a single Ir adatom on Ir(111) with Ag in a quarter of its top layer by r2SCAN+rVV10 (remark: the added element's arrangement is assumed) -> nearest-neighbour distance to Ir at the preferred adsorption site 2.43 Å, h_ad at the global-minimum site (zero at the clean surface's outermost atom) 1.29 Å, Bader partial charge at the energetically preferred site -0.15 e, adatom spin moment magnitude (Hirshfeld) at the preferred adsorption site 0.51 Bohr magnetons